Simulation summary

Zr4AlC2Sb (space group P-6m2) by LDA (remark: doubtful: it includes the strain energy of another functional's geometry) => enthalpy of formation -0.79 eV/atom
SrCu2AsSb (space group P4/nmm) by r2SCAN => enthalpy of formation -0.56 eV/atom